According to B3LYP-D4/C-PCM, the intermediate in the aqueous cleavage of the Si-C bond of Si(OH)3-CH2SiH3 (a cluster model of SiC or SiCO) by NH2O⁻ (3 further explicit waters, etchant at 1 mol/L, associative path; at this point: adduct) has an internuclear distance of the scissile Si–C bond to the leaving group of 1.888 Å.
According to rev-vdW-DF2, the dissociation of adsorbed N₂H₄ into 2 adsorbed NH₂ on Mo(110) with 7.1 preadsorbed NH per nm² (cell cross-section 1.12 nm^2) (remark: the layer has a lower arrangement that the search missed; the search may have missed a lower arrangement of the layer) has a transition-state N–N bond length for the bond being broken of 1.79 Å, an imaginary frequency of the transition state (magnitude, rigid slab) of 520 cm^-1, a net atomic Bader charges summed over the adsorbate in the transition state of -0.27 e and a zero-point energy contribution to the forward activation barrier of -0.10 eV.
At the HSE06 level, Hf at the Cu position (Hf_Cu) in cuprite cuprous oxide (remark: this charge state isn't settled) shows a shortest Hf–O separation, defect charge +3 of 1.99 Å, a Δr(Hf) from the lattice site, q = +3 of 1.28 Å, a shortest Hf–O separation, defect charge +1 of 1.97 Å and a Δr(Hf) from the lattice site, q = +1 of 1.62 Å.
At the r2SCAN+rVV10 level, Si_Hf at the 180° domain wall on (110) in polar orthorhombic Hf₀.₅Zr₀.₅O₂ (space group Pca2_1) (with the tetragonal pattern reversed and the polar layers in register, cations ordered in planes that alternate along c, charge 0, defect at (0.5, 0.5, 0) of the non-polar parent's cell, one defect per 74 Å² of wall, wall moving with oxygen crossing the cation plane) (remark: not checked against measurements; depends on the cell's width; a well on the path isn't counted) shows an energy barrier for the domain wall to step through the defect in the easier direction of 0.320 eV, an energy barrier for the domain wall to step through the defect in the harder direction of 0.574 eV, an overall migration barrier of the domain wall past the defect in the easier direction of 0.620 eV and a ΔE_barrier for the DW to pass the defect, overall, harder direction of 0.953 eV.
At the HSE06 on r2SCAN geometries level, an O atom (bonded to 2 Ga at 1.83 to 1.84 Å) in amorphous 1:3:2 indium-gallium-zinc oxide (quenched structure 3, no defects) (remark: such values missed their lab check; a learned potential made the glass) shows a ¹⁷O quadrupolar coupling constant C_Q of 4.55 MHz.
At the HSE06 level, substitutional N at the O site in a-InGaZnO with In:Ga:Zn = 1:4:1 (for E_F at the conduction band minimum and ½N₂ and ½O₂ reservoirs, at the oxygen site formerly bound to gallium at 1.81 and 1.91 Å and indium at 2.12 Å) (remark: a learned potential made the glass; not checked against measurements, and a related check on crystals missed; a single hole may be bound too weakly; one site in one model) shows a formation energy at charge 0 of 4.65 eV.
At the r2SCAN+rVV10 level, the reaction O-H* + Si2Cl6 → O-Si(SiCl3)Cl2* + HCl (first ligand exchange; SiCl3 = trichlorosilyl) on amorphous SiO2 with 4.1 OH per nm² (1.45 nm² cell) (remark: one patch of a glass that a learned potential made) shows a Si-O internuclear distance across the new bond in the optimized product structure of 1.62 Å and a H-O internuclear distance across the new bond in the optimized product structure of 0.97 Å.
At the PBEsol on r2SCAN+rVV10 geometries level, the 4-formula-unit SrTiO₃ perovskite supercell with 1 Ba substituted for Sr ((001) film clamped to the lattice of SrRuO3, space group Pm, pseudocubic axes a ≤ b) (remark: not checked against measurements; for one orientation of the dopants) shows a mean Born dynamical charge of barium in the a direction of 2.75 e, a mean barium dynamical effective charge along the b axis of 2.75 e, a mean cc component of the Born effective charge tensor of Ba of 2.76 e, a mean Born dynamical charge of strontium in the a direction of 2.56 e, a mean strontium dynamical effective charge along the b axis of 2.56 e and a mean cc component of the Born effective charge tensor of Sr of 2.59 e.
According to ωB97X-D3(BJ), the transition state for the gas-phase abstraction reaction NbBr₅ + CH₃ → NbBr₄ + CH₃Br (along the doublet reaction coordinate) has a magnitude of the imaginary wavenumber of 328 cm^-1, a Hirshfeld fragment charge (first reactant) of -0.05 e and a net unpaired spin population on the atoms from the first reactant of 0.25.
According to ωB97M-V//ωB97X-D3(BJ), the reaction PtOF₂⁺(g) → PtOF⁺(g) + F(g) (remark: not checked against measurements) has a dissociation energy at 0 K of 2.52 eV.
According to r2SCAN, Si on Al's site next to a vacancy of O in α-Al2O3 (R-3c) (charge +1) has a q_Bader(O) averaged over 3 atoms 2.9 Å from the defect center of -1.67 e, a Bader partial charge q on one oxygen atom lying 3.0 Å from the defect center of -1.68 e, a Bader partial charge q on one oxygen atom lying 3.2 Å from the defect center of -1.70 e, a Bader partial charge q on one aluminum atom lying 3.2 Å from the defect center of 2.51 e and a Bader partial charge q on one oxygen atom lying 3.4 Å from the defect center of -1.70 e.
At the LDA level, the 8-formula-unit SrZrO₃ perovskite supercell with 6 Ba substituted for Sr (monodomain at 0 K and constant strain, one unstressed quasi-random configuration, SG P21/m, pseudocubic lattice parameters a ≤ b ≤ c) (remark: not checked against measurements) shows a dielectric constant along b between fields of ±1 MV/cm of 47.6, a ΔP_b from 0 to 1 MV/cm (E ∥ b) of 4.13 μC cm⁻² and an energy-storage density W at E = 1 MV/cm (E ∥ b) of 2.09 J/cm³.
According to DD-r2SCAN, Rh at the Hf position (Rh_Hf) in m-hafnium oxide (net magnetization 1 μB (q = 0), 0 μB (q = -1)) (remark: such values missed their lab check) has a ΔE_rel at q = 0, initial geometry q = -1 of 0.81 eV, a Huang–Rhys factor S for relaxation in charge state 0 from the geometry of charge state -1 of 15, a ħΩ (charge 0, 0/-1 configuration coordinate) of 45 meV, a ΔE_rel at q = -1, initial geometry q = 0 of 0.85 eV, a Huang–Rhys factor S for relaxation in charge state -1 from the geometry of charge state 0 of 16 and a ħΩ (charge -1, 0/-1 configuration coordinate) of 45 meV.
At the r2SCAN on r2SCAN+rVV10 geometries level, a surface Rh atom (bonded to 9 Rh; level with the surface's top heavy atom; one of 16 alike) of Rh(111) (clean surface) shows a ground-state partial charge on Rh from Bader analysis of -0.05 e and a Q_Bader of Rh (final state, incl. core-hole charge) of -0.16 e.
At the HSE06 level, the F dopant at the O site of amorphous In-Zn-O with cation ratio In:Zn = 2:1 (mean over sites, E_F = E_c, versus ½F₂ and ½O₂) (remark: a learned potential made the glass; not checked against measurements; some sites trap no further electrons) shows a formation energy at charge +1 of -1.59 eV.
At the transition-state theory on HSE06-D3(BJ)//r2SCAN+rVV10 level, the reaction Mo(CO)6 → Mo(CO)5* + CO at a full inhibitor layer of pivalic acid (bound by tBuCOOH + NH2* → C5H9O2* + NH3; 3.4 per nm²), less one molecule per cell, on amorphous Si₃N₄ with 4.3×10¹⁴ cm⁻² NH₂ and 4.3×10¹⁴ cm⁻² NH (in-plane cell area 1.16 nm², pressure of the gas 10 Pa) (remark: not checked against measurements; its edge-sharing tetrahedra may be unusually reactive; one patch of a glass that a learned potential made; the slab has a lower form; with estimated vibrations) shows a log10(r_net / s⁻¹) per site at 150 °C, competing reactions neglected of -15.1, a log10(r_net / s⁻¹) per site at 250 °C, competing reactions neglected of -12.3 and a log10(r_net / s⁻¹) per site at 350 °C, competing reactions neglected of -10.3.